Simulation summary

Fe2Co in P4/mmm
functional: DFT-r2SCAN
rigidity modulus: 102 GPa
Young's modulus: 260 GPa